First-principles data

β-Ga2O3 [No. 12], O_i–O_i pair, global-minimum configuration found for each charge state / DFT-HSE06 (remark: not checked against measurements) / relaxation volume (charge +2, Fermi level at the valence band top) 15.8 Å³ / relaxation volume (charge +2, Fermi level at the conduction band bottom) 30.6 Å³ / slope of the formation energy with tensile biaxial strain in the (001) plane (charge +2, Fermi level at the valence band top) -211 meV/% / slope of the formation energy with tensile strain under uniaxial stress along [100] (charge +2, Fermi level at the valence band top) -1 meV/%
IrAl [Pm-3m], Cu on Al's site / DFT-r2SCAN / relaxation volume (216-site supercell) -2.0 Å³ / distance from the defect atom to the nearest Ir atom 2.63 Å / Bader charge of the Cu defect atom 0.28 e